formula, space group, system, method, remark, result
magnesia, No. 225, "Ga_Mg–V_O center, in its lowest form at each charge", HSE06 hybrid DFT, not checked against measurements, "shift of the defect formation energy on -1.5% hydrostatic volume change, q = +1, Fermi level pinned at the valence band maximum 17 meV; shift of the defect formation energy on +1.5% hydrostatic volume change, q = +1, Fermi level pinned at the valence band maximum -21 meV; change in defect formation energy at -2% biaxial strain in the (001) plane, most favorable orientation, charge state +1, Fermi level at the VBM 26 meV; change in defect formation energy at +2% biaxial strain in the (001) plane, most favorable orientation, charge state +1, Fermi level at the VBM -110 meV; strain-induced shift in formation energy for the lowest-energy defect orientation, uniaxial stress along [110], -1% strain, q = +1, EF = E_VBM 29 meV; strain-induced shift in formation energy for the lowest-energy defect orientation, uniaxial stress along [110], +1% strain, q = +1, EF = E_VBM 16 meV"
Cu3Al, No. 59, "freestanding NW (wire axis ∥ [001], D = 0.64 nm), with the a axis shorter than b, 12 atoms per repeat, as Al3Cu9, 300 K, current along the wire", PBEsol on rescaled r2SCAN geometries, not checked against measurements; partly reconstructed from the ideal cut, G_ball 3.90 G₀; G_ballistic/A 0.940 ×10¹⁵ S/m²; ballistic conductance per unit area normalised by its bulk value 0.983; CRTA conductivity divided by the bulk value at identical τ 0.708
Pd2Al3, No. 164, "self-supporting film (orientation (11-20), thickness 0.42 nm), 2 atomic layers", r2SCAN meta-GGA, -, "relaxed d_1,2 (top layer = 1) 1.989 Å"
a Si dangling bond (backed by two Si and one O) with added S near the interface of HfO2 on Si(001), -, "0.5 Å into the Si from interface 1, the upper (001) face of Si against HfO2", HISS, "one site in one model; the site was built around H, so may be tight; a lower structure may be missing; the passivant also bonds to other atoms; the defect moves or rebonds away from this site; not checked against measurements", "dissociation energy for release of a free S atom, defect charge q = +1 in both initial and final states 3.89 eV; sulfur binding energy referenced to the free atom for a Fermi level at the silicon valence band edge (positive when bound) 3.89 eV"
breaking of the silicon-silicon bond in SiH(SiH3)(OH)-SiH3 (a molecular model of silicon) by the NH2O⁻ ion in water, -, "3 further explicit waters, etchant at 1 mol/L, associative path", ωB97M-V/C-PCM//B3LYP-D4, this method missed its lab check, "free energy of activation ΔG_act (25 °C, max. rise from reactants or any prior minimum) 33.4 kJ mol⁻¹; log10 of the reaction rate per bond in 1/s from the Eyring equation at 25 °C with 1 M etchant 6.9"
hexacoordinate site on the (01-12) face of GaF3, -, "reaction Ga(TMEDA)* + 3 F* → Ga vacancy + GaF3(TMEDA)(g) (TMEDA = tetramethylethylenediamine) at a top Ga atom (originally bonded to 6 F), 2.01 nm² cell", RPBE//r2SCAN+rVV10, not checked against measurements, desorption energy (E_des) of the etch product 1.23 eV
amorphous InGaZnO4 surface model (OH coverage = 6.9 nm⁻²), -, "gain peak (mostly the O-H stretch of weakly hydrogen-bonded OH bonded to two Zn) in the infrared difference spectrum (after less before, reacting groups only, field normal to the surface, 20 cm-1 line width) of the step O-H* + HfCl4 → O-HfCl3* + HCl, 1.2 nm² cell", r2SCAN+rVV10, "not checked against measurements; one small patch, and a learned potential made the glass; the product may have lower forms", "IR band strength gained per cell, quoted for a single line with the same peak height 57 km/mol"
silicon, No. 227, "S substituting for Si at the interstitial-type Frank partial, Burgers vector 1/3⟨111⟩, line along ⟨110⟩, fault plane (111), core structure: 5/7 ring, with every atom fourfold, one defect per 15.4 Å of line", HSE06 on r2SCAN geometries, the same calculation in r2SCAN missed its lab check, "segregation energy to the dislocation with EF at VBM + 0.19 eV, sign chosen so that positive means attraction 1.19 eV; segregation energy to the dislocation with EF at VBM + 0.8 eV, sign chosen so that positive means attraction 1.80 eV"
cleavage of the Ge–Si bond by aqueous F⁻ in the Ge(OH)F2-SiH3 cluster model of SiGe, -, "3 further explicit waters, etchant at 1 mol/L, associative path", LC-ωPBE-D3(BJ)/SMD//B3LYP-D4, "this method missed its lab check; no saddle was found, so a constrained structure stands in for it", ΔG of TS1 for Ge-F bond formation at 25 °C with respect to the separate reactants 27.0 kJ mol⁻¹
a shorted capacitor of wurtzite AlN (0001) between MoSi2(110) electrodes, -, "8 cation planes thick, tetragonal MoSi2 strained to fit the film, abrupt single-domain model, polarized from bottom to top, with one N vacancy in the outermost layer at the bottom interface, one per 75 Å², neutral cell", PBEsol on r2SCAN+rVV10 geometries, not checked against measurements; an electrode reconstructed, "ΔE_vac (ref. N2, 0 K, uncorrected) 3.26 eV"
the reaction AlH(iPr-amd)* → AlH* + iPr-amd* on Al-terminated NiAl(100), -, "iPr-amd: N,N'-diisopropylacetamidinate", optB88-vdW//rev-vdW-DF2, this method puts whole depositions too far uphill, reaction energy for separately adsorbed reactants and products -0.31 eV
amorphous ternary oxide containing indium and zinc in a mole ratio of 2 to 1, -, "In atom (bonded to 5 O; 3.95 Å from the defect) at interstitial H (charge -1; as H on metal; nearest metals Zn at 1.7 Å, In at 2.1 Å, In at 2.2 Å, In at 3.0 Å and In at 3.0 Å)", LAK on r2SCAN geometries, "such values missed their lab check, which had only other elements; a learned potential made the glass; usually not the lowest form at this charge; the sign means little, as η is near 1", nuclear quadrupole interaction constant C_Q(¹¹⁵In) -233 MHz
copper, No. 225, "atomic I adsorbate on the (100)-oriented surface, unreconstructed, with the step along [011], on the vicinal (9 -1 1) surface with terraces 11.4 Å wide, one I per 7.6 Å of step, with I at the step, bonded to 2 Cu of the terrace, 1 Cu of the step's edge and 2 Cu of the step's foot", GGA-PBEsol, -, "Δz above the unrelaxed step-edge atoms 0.36 Å; signed horizontal distance from the ideal, unrelaxed step edge (downhill positive) 2.70 Å; shortest I-Cu interatomic distance 2.71 Å"
third intermediate in the aqueous oxidation of the Si-H bond of SiH2(NH2)-H (a cluster model of hydrogen-rich nitride or polysilazane) by HO2⁻, -, "3 further explicit waters, etchant at 1 mol/L, multistep oxidation; at this point: adduct", B3LYP-D4/C-PCM, -, Si–H distance to the leaving group 1.522 Å
the reaction TiF4(g) + Si3H8(g) → TiSi2(s) + SiF4(g) + 4 H2(g), -, -, ωB97M-V with measured sublimation enthalpies and rev-vdW-DF2's formation energy of the solid, this method missed its lab check, enthalpy change of the reaction at 298 K -2.82 eV
the reactant complex of the gas-phase protolysis Co(tmeda)Cl2 + H2O2 → Co(tmeda)(OOH)Cl + HCl, -, quartet; tmeda: tetramethylethylenediamine, PW6B95-D3(BJ)//ωB97X-D3(BJ), not checked against measurements, ΔH(298 K) relative to separated reactants -63.0 kJ mol⁻¹